First-principles data

Formula  Space group  Method  Remark  ΔE_mix vs. Immm Bi3Sb2Se and Immm Bi3Sb2S [meV atom⁻¹]
monoclinic Bi6Sb4SeS  C2/m  PBEsol+D3  doubtful: it includes the strain energy of another functional's geometry  0.632